Simulation summary

Task: estimate the PBEsol on HSE06 geometries result for Tc_Si in silicon-I (charge 0, spin 1/2, about D2d symmetry, nucleus: Si with 4 Si at 2.36 Å, 7.69 Å from the atom with the most spin, mean of 4 alike) (remark: another electronic state than HSE06's; not a gapped ground state in this method; the isotropic part lacks core polarization).
Answer: Fermi-contact hyperfine coupling a for silicon-29 0.15 MHz and A_dip(²⁹Si) (A∥ = A_iso + 2A_dip) 0.23 MHz

Q: What does DFT-HSE06 give for the V_C–Al_Si complex in 4H-silicon carbide (4H polytype, charge -2, spin 1/2, on the hexagonal site of Si and the quasi-cubic site of C, about Cs symmetry, nucleus: Si with 3 C at 1.90 to 1.94 Å, with the most spin, mean of 2 alike) (remark: the isotropic part lacks core polarization)?
A: The Fermi-contact hyperfine coupling a for silicon-29 is -347 MHz and the A_dip(²⁹Si) (A∥ = A_iso + 2A_dip) is -30.5 MHz.